{"formula": "seventh transition state in the aqueous oxidation of the Si-Sn bond of SiF3-SnH3 (a cluster model of SiGeSn) by HO2⁻", "case": "3 further explicit waters, etchant at 1 mol/L, multistep oxidation; at this point: Sn-O forms, Si-Sn breaks, O-O breaks and 3 H transfers", "xc": "B3LYP-D4/C-PCM", "r(Si–Sn_leaving) [Å]": 2.729, "magnitude of the imaginary frequency ν‡ [cm⁻¹]": 408}